Simulation summary

When B2NP (P-4m2) is calculated with GGA-PBEsol, the average volume per atom is 8.6 A^3/atom.

When Br5 Ca2 Cl1 In1 Tl1 (No. 1) is calculated with optB88-vdW (remark: doubtful: it includes the strain energy of another functional's geometry), the heat of formation is -1.87 eV atom⁻¹.

When Ac1 H1 K1 P1 (No. 129) is calculated with DD-r2SCANH, the calculated direct band gap is 1.721 eV.

When Hf2 Pt1 Ta3 (No. 166) (on the lattice of Hf2V3Pt) is calculated with HSE, the calculated bandgap energy is 0.00 eV.

When ordered In₀.₇₅Al₀.₂₅Bi (No. 6) (on the lattice of In3AlSb4) is calculated with MACE-MPA-0 (machine-learned potential) (remark: without LO-TO splitting), the highest optical phonon frequency at Γ is 288 cm-1.

We ran HSEsol on Al2 Ti1 (No. 63) and found that its electronic density of states near the Fermi level (within about 0.2 eV) is 0.501 states/eV per atom.

When In2 Pt1 (No. 225) (+2.25% uniaxial strain along [110], other dimensions held) is calculated with WC+SOC, the electronic density of states near the Fermi level (within about 0.2 eV) is 0.399 states/eV per atom and the mean magnitude of the group velocity on the Fermi surface is 10.61 10⁵ m/s.

When Cr1 In1 Ru2 (No. 166) is calculated with optB88-vdW (remark: not the ground state), the electronic density of states near the Fermi level (within about 0.4 eV) is 1.057 states/eV per atom and the largest single-site spin moment (m_max) is 1.636 Bohr magnetons.

We ran MS0 on Al1 Cu2 In1 O4 (No. 10) (remark: doubtful) and found that its direction-averaged hole mass mh (harmonic mean) is 1.103 m₀.

When C1 Ge6 Si1 (No. 156) is calculated with r2SCAN+rVV10, the average volume per atom is 19.6 A^3/atom.

When Bi1 H4 P3 Ra4 (No. 160) is calculated with DD-PBE0, the calculated direct band gap is 1.452 eV.

We ran HSE on Al3 As1 In1 Sb3 (No. 8) (+3% biaxial strain in the (001) plane) and found that its calculated direct band gap is 0.752 eV, its strain-induced change in total energy is 15.88 meV/atom and its direction-averaged in-plane stress σip (positive for tension) is 2.853 GPa.

We ran DFT-LDA on As2 Ba2 O1 Sr2 (No. 139) and found that its calculated bandgap energy is 0.44 eV.

We ran vdW-DF3-opt2 on Ta4Nb3W (P4/mmm) and found that its heat of formation is -0.02 eV atom⁻¹.

We ran GGA-PBEsol on CaIn2PbBr6 (R3) and found that its average volume per atom is 35.5 A^3/atom.

When Li1 S7 Se1 (No. 8) is calculated with DFT-LDA, the electronic density of states near the Fermi level (within about 0.2 eV) is 0.239 states/eV per atom.

When Fe2 Pd1 Pt5 (No. 139) is calculated with GGA-PBEsol (remark: not the ground state), the heat of formation is -0.17 eV atom⁻¹.

When O5 Ta2 (No. 59) (-0.8% biaxial strain in the (100) plane) is calculated with r2SCAN+rVV10, the strain-induced change in total energy is 2.231 meV/atom and the direction-averaged in-plane stress σip (positive for tension) is -3.153 GPa.

When NaMgAsO4 (I-4) (at 10 GPa) is calculated with GGA-PBEsol, the average volume per atom is 12.7 A^3/atom.

When As2 Ba2 Mg2 O1 (No. 139) is calculated with GGA-PBEsol (remark: doubtful: the gap is so narrow that the bands may be inverted), the me* is 0.13 m₀.

When Pt2 S3 Se5 Ti2 (No. 6) (+2.25% uniaxial strain along [001]) is calculated with rVV10, the average volume per atom is 21.8 A^3/atom.

When Nb2Mo3 (R-3m) is calculated with PET-OMat-S (machine-learned potential), the elastic constant C44 is 95.18 GPa, the isotropic Poisson ratio (VRH) is 0.343, the longitudinal sound speed in the polycrystalline material is 5.862 km/s, the speed of sound (shear waves, polycrystal) is 2.864 km/s and the Debye temperature derived from elastic moduli is 374.8 K. Experimentally, Nb0.4Mo0.6 (alloy, bcc, Im-3m) has a Debye temperature of 429 K (calorimetric).

When Fe2 Pt1 (No. 225) is calculated with DFT-LDA, the average volume per atom is 15.3 A^3/atom.

When Al1 C2 Cs1 O6 (No. 148) is calculated with PET-OMat-S (machine-learned potential), the B0 is 59 GPa.